DFT-PBE predicts that CuAu-ordered AlGaAs2 in P-4m2 has a V/N of 24 Å3/atom.

DFT (LDA) predicts that the (11-20) surface of SnSiGe2 in R3m (8.4 Å film, hydrogen-capped) (remark: doubtful: it includes the strain energy of another functional's geometry) has a surface energy referenced to the bulk and molecular H₂ of 0.102 J/m².

SevenNet-l3i5 (machine-learned potential) gives neutral interstitial Ta in ordered Ta₀.₅Nb₀.₅WSe₄ in P6̄m2 (36-atom cell, from the pure elements) (remark: doubtful: it includes the strain energy of another functional's geometry) a formation energy of 1.1 eV.

DFT (LDA) gives the IrMn₃ (101̄0) surface in P6₃/mmc (4.4 Å film) (remark: doubtful) a density of electronic states g(E) within roughly 0.2 eV on either side of the Fermi level of 1.436 states/eV per atom.

DFT-PBEsol gives the Ga₂InAs₂Sb (112̄0) surface in P3m1 (4.2 Å film) a valence band maximum below the vacuum level of 5.1 eV.

DFT-PBE predicts that the wurtzite indium arsenide (112̄0) surface in P6₃mc (8.7 Å film) has an electron affinity of 4.1 eV. In experiments on InAs (cubic, F-43m), the electron affinity is 4.9 eV.

DFT-PBEsol gives ordered Zr₀.₅Ti₀.₅O₂ in Pmc2₁ a unit-cell parameter a of 3.855 Å, a length of lattice vector b of 9.344 Å and a c lattice constant of 6.130 Å.

PET-OMAD-S (machine-learned potential) gives MoGeSi in I4mm a bulk modulus B0 of 186 GPa.

LAK predicts that ordered HfTi₀.₅Zr₁.₅N₂ in Cm (remark: doubtful: it includes the strain energy of another functional's geometry) has an E_form of -1.4 eV per atom.

DFT-PBEsol predicts that the (010) surface of PtNiGeSi in Pmc21 (11.8 Å film) has an electron work function of 4.7 eV.

DFT-PBE predicts that ordered Mg₀.₅Cd₀.₅In₂O₄ in F4̄3m has a theoretical band gap of 1.3 eV.

DFT-PBE gives the ordered Zr₀.₅Ti₀.₅Cu (110) surface in P4/mmm (4.4 Å film) a density of electronic states g(E) within roughly 0.2 eV on either side of the Fermi level of 1.460 states/eV per atom, a spin polarization near the Fermi level of 6.92 % and a largest local spin magnetic moment μ_spin of 0.460 μB.